Calculated properties

Within r2SCAN + spin-orbit coupling, MnNa3As2 [Ibam] is found to have an orbital moment μL of Mn for spins parallel to the c axis of 0.021 μB, an orbital moment μL of As for spins parallel to the c axis of 0.020 μB, an orbital magnetic moment of manganese with spins along the a axis of 0.021 μB and an orbital magnetic moment of arsenic with spins along the a axis of 0.011 μB.
Within r2SCAN, Ti2Co2Sn [Cmmm] is found to have a magnon bandwidth of 401 meV, a highest magnon speed of 73 km/s and a lowest spin-wave speed c_min of 35 km/s.
Within r2SCAN + spin-orbit coupling, Pd2NiCo [P4/mmm] is found to have an orbital moment μL of Pd for spins parallel to the c axis of 0.040 μB and an orbital magnetic moment of palladium with spins along the a axis of 0.032 μB.
A Cl_O center in yttrium indate [P6_3cm] (6c site (0.36, 0, 0.44), most favorable growth conditions for this defect) was studied in r2SCAN with HSE06 band edges (remark: further charges may be stable), where its formation energy with the Fermi level at midgap equals 0.50 eV.
Within r2SCAN, the Mössbauer signal from 193Ir nuclei in C15 Laves phase Ir2Ce is found to have an Ir quadrupole splitting of -3.70 mm/s, an Ir-site Vzz of -24.0 ×10²¹ V/m² and an Ir-site field-gradient asymmetry parameter of 0.00.
Within r2SCAN + spin-orbit coupling, Al2BaSi2 [Cmcm] (remark: The undoped crystal's own electrons and holes change the coefficient by 10 μV/K or more up to 10²¹ per cm³ at 300 K, up to 10²¹ at 600 K and up to 10²¹ at 900 K, and the second set's often at heavier doping and lower temperature too. Those values, of which some even have their sign reversed, hang on the overlap, and on giving electrons and holes the same relaxation time. r2SCAN can close a real gap) is found to have a thermopower S (undoped, c direction, 300 K) of 2 μV K⁻¹, a thermopower S (undoped, c direction, 600 K) of 7 μV K⁻¹ and a thermopower S (undoped, c direction, 900 K) of 11 μV K⁻¹.
Within HSE06 + spin-orbit coupling, hole carriers in KNOF2 [Pnma] (remark: The holes are so heavy that they may hop rather than move in bands, which the calculation assumes) is found to have a 900 K Seebeck coefficient when doped to 1e+18 carriers per cubic centimeter of 900 μV K⁻¹, a 900 K Seebeck coefficient when doped to 1e+19 carriers per cubic centimeter of 702 μV K⁻¹, a 900 K Seebeck coefficient when doped to 1e+20 carriers per cubic centimeter of 503 μV K⁻¹ and a 900 K Seebeck coefficient when doped to 1e+21 carriers per cubic centimeter of 303 μV K⁻¹.
Within r2SCAN, Nb on InGaP2(001) is found to have an interface energy E_int of -0.45 J/m^2.
GaMnGe [I4/mmm] was studied in r2SCAN + spin-orbit coupling, where its orbital moment μL of Mn for spins parallel to the c axis equals 0.022 μB and its orbital magnetic moment of manganese with spins along the a axis equals 0.015 μB.
Y3GeN [Cmcm] was studied in r2SCAN, where its N-site Vzz equals 0.78 ×10²¹ V/m².
Ir3ScB3 [P6_3/m] was studied in r2SCAN, where its Ir-site Vzz equals 16.1 ×10²¹ V/m² and its Ir-site field-gradient asymmetry parameter equals 0.24.
RbAuS2O8 [P-1] (at a temperature of 300 K) was studied in r2SCAN, where its median phonon scattering time for heat-carrying modes in the direction of best heat conduction equals 1.8 ps.